| Compound | Space group | Theory | K0 [GPa] |
|---|---|---|---|
| Ho2Fe17C3 | R-3m | r2SCAN meta-GGA | 155 |
| Sc4SiPSe2 | P2/m | r2SCAN meta-GGA | 88 |
| GdVB4 | Pbam | r2SCAN meta-GGA | 209 |
| Bi2Cu3O8 | P21/c | r2SCAN meta-GGA | 84 |
| MgNbNi4 | F-43m | r2SCAN meta-GGA | 187 |
| Co2FeF8 | Fmm2 | r2SCAN+U | 119 |
| HgCd4O5 | I4/m | r2SCAN meta-GGA | 146 |
| Cr2NiIr2 | C2/m | r2SCAN meta-GGA | 219 |
| Co2(PO4)Cl | C2/c | r2SCAN+U | 102 |
| CaPtSi3 | I4mm | r2SCAN meta-GGA | 112 |
| ScTi2 | Cmcm | r2SCAN meta-GGA | 82 |
| Ba3SrPd | Pmn21 | r2SCAN+rVV10 | 13 |
| La3MgO | Cmmm | r2SCAN+rVV10 | 51 |
| NaTmS2 | R-3m | r2SCAN meta-GGA | 52 |
| Sc5SiS5 | C2/m | r2SCAN meta-GGA | 84 |
| Y4Ir3Ag | P4/mmm | r2SCAN meta-GGA | 119 |
| CaV2O4 | R3m | r2SCAN+U | 150 |
| La2Pd4InGe3 | P-4m2 | r2SCAN meta-GGA | 111 |
| monoclinic chromic iodide | - | r2SCAN+U+rVV10 | 17 |
| Mg2Rh4AlSi | P4/mmm | r2SCAN meta-GGA | 187 |
| CaPtIn2 | Cmcm | r2SCAN meta-GGA | 75 |
| Y6GaSn2 | P-62m | r2SCAN meta-GGA | 62 |
| YZr4N4 | I4/m | r2SCAN meta-GGA | 199 |
| Mg2RhIrSn4 | Amm2 | r2SCAN meta-GGA | 101 |
| Al2VS4 | C2/m | r2SCAN meta-GGA | 83 |
| Y2IrTe | R3m | r2SCAN+rVV10 | 79 |
| Sc4PS3 | Pm-3m | r2SCAN meta-GGA | 107 |
| zinc pyroarsenate (Zn2As2O7) | C2/c | r2SCAN meta-GGA | 90 |
| MgZrRhIn | F-43m | r2SCAN meta-GGA | 124 |
| ScZrRu2 | P4/mmm | r2SCAN meta-GGA | 173 |
| LaAuAl6 | P4/mmm | r2SCAN meta-GGA | 86 |
| Ca2MgScSe4 | P2/m | r2SCAN meta-GGA | 63 |